MoSi2-type Zr2Pd (I4/mmm, #139); r2SCAN meta-GGA; plasma energy (a) 4.7 eV; plasma energy (c) 4.3 eV